{"formula": "P6_3mc ZnO with a substitutional P_Zn concentration of 5.9×10²⁰ cm⁻³ (1.39% of Zn sites)", "case": "neutral impurities periodically arranged on sites of 3m symmetry, undoped crystal's r2SCAN cell dimensions, no spin-orbit interaction", "xc": "LAK on r2SCAN geometries", "remark": "the same calculation in HSE06 missed its lab check; the Fermi level is uncertain", "Fermi level above the valence band edge [eV]": 2.795, "rise of the absorption edge [eV]": 1.510}